DFT results

Compound, Case, Method, Remark, (-1/-2) charge transition level above the VBM of amorphous InGaZnO4 [eV]
"C_O close to the interface of the a-SiO2/a-InGaZnO4 heterostructure, model no. 2", 3.4 angstroms inside the InGaZnO4 (amorphous) from interface 2, TASK, one site in one model; a metastable level in HSE06; the glass itself may hold the carrier; the same calculation in HSE06 missed its lab check, 1.72